Simulation summary

| Formula | Space group | Case | Theory | Remark | Result |
|---|---|---|---|---|---|
| Ru | P6_3/mmc | in compression along [2-1-10], other stresses relaxed | r2SCAN | - | true compressive stress (at 0.8% compressive strain) 4.23 GPa; true compressive stress (at 2% compressive strain) 11.2 GPa; true compressive stress (at 4% compressive strain) 24.8 GPa; true compressive stress (at 6% compressive strain) 40.4 GPa; true compressive stress (at 8% compressive strain) 58.0 GPa; true compressive stress (at 10% compressive strain) 77.5 GPa |
| second transition state in the aqueous cleavage of the Si-Br bond of Si(SiH3)3-Br (a cluster model of silicon after a halogen's etch) by HO2⁻ (keeping its O-O bond) | - | 3 further explicit waters, etchant at 1 mol/L, associative path; at this point: Si-Br breaks and H transfer | B3LYP-D4/C-PCM | - | Si-Br distance (bond to the leaving group) 3.070 Å; magnitude of the imaginary frequency 346 cm-1 |
| aqueous conversion of [Ca(C3H2O4)(H2O)7] (square antiprismatic, singlet, ligand bound by 1 carboxyl O) to [Ca(C3H2O4)(H2O)6] (capped trigonal prismatic, singlet, ligand bound by 1 carboxyl O) | - | balanced by liquid water; ligand, in any protonation state: malonate | ωB97M-V/SMD//B3LYP-D4 with no outer waters | not checked against measurements | standard Gibbs energy change at 25 °C 0.4 kJ/mol |
| β-Ga2O3 | C2/m | Mn replacing Ga (MnGa), on the Ga site with 6 O neighbours at a mean 2.00 Å, net spin 3 μB at charge +1 and 4 μB at charge 0 | HISS + one-dimensional multiphonon theory with HSE06 coupling | from an extrapolated curve; other routes probably dominate; depends on where the coupling is taken; such values missed their lab check badly, and real capture can be far faster | direct multiphonon capture cross-section at 300 K (electron capture at charge +1) 3.7e-19 cm² |
| AlTi | P4/mmm | L10 structure, in tension along [001], other stresses relaxed | r2SCAN | past the first instability in r2SCAN | transverse strain (along [100], at 35% tensile strain) -5.4 %; transverse strain (along [100], at 37.5% tensile strain) -5.5 %; transverse strain (along [100], at 40% tensile strain) -5.6 %; transverse strain (along [100], at 42.5% tensile strain) -5.7 %; transverse strain (along [100], at 45% tensile strain) -5.8 % |
| Pt in place of one Si atom 4.2 Å below the Si-terminated TaSi2(10-12) surface | - | - | rev-vdW-DF2 | this method missed its lab check on pure metals | substitution energy (Pt taken from solid Pt, Si returned to solid Si) 0.91 eV |
| RhCl(PF3)2 adsorbed on Rh(111) precovered with 5.1 C2H5 per nm² | - | 1.57 nm² cell | r2SCAN+rVV10//rev-vdW-DF2 | the slab's lower magnetic state isn't used; a rough estimate, and no saddle | energy to press the molecule through the layer, relative to the gas 0.28 eV |
| HBr adsorbed on bare Mo(110) | - | coverage 0.89 per nm², reacted: split into Br (on Mo) and H (on Mo), 1 Br-H bond opened | r2SCAN+rVV10 | this method missed its lab check; other products may be lower | reactive adsorption energy from the gas (negative if exothermic) -3.37 eV |
| transition state of the gas-phase abstraction reaction between Zn(C2H5)2 and CH3 to give Zn(CH3CH)(C2H5) and CH4 | - | doublet path | ωB97X-D3(BJ) | - | magnitude of the imaginary frequency 1620 cm-1; total Hirshfeld charge on the first reactant's atoms 0.03 e; net spin population on the first reactant's atoms 0.47 |
| CHC* → CH* + C* on Si-terminated CoSi2(111) | - | - | r2SCAN+rVV10//rev-vdW-DF2 | not checked against measurements; the surface itself rearranges | reaction energy (each species adsorbed separately) 1.45 eV |
| decomposition of chemisorbed or physisorbed CH3C(CH)CH to surface-bound CH3C(C)CH and H on Al/Sc-terminated Al3Sc(111) | - | - | r2SCAN+rVV10//rev-vdW-DF2 | the same calculation in rev-vdW-DF2 missed its lab check | activation barrier from the adsorbed reactant 1.57 eV |
| unsupported (11-20) slab of corundum-type α-Al2O3 (space group R-3c) containing 6 cation layers | - | indexed on a 4.8 × 4.8 × 13.0 Å cell, at -2% biaxial strain, bare | r2SCAN on r2SCAN+rVV10 geometries | not checked against measurements | surface energy (mean of both faces, relative to the equally strained crystal) 2.2 J/m2; energy relative to the bulk α (corundum, R-3c) phase without strain 434.0 meV per cation; energy of the equally strained crystal that it was cut from relative to the bulk α (corundum, R-3c) phase without strain 34.9 meV per cation; magnitude of the difference between its faces' vacuum levels 0.00 eV |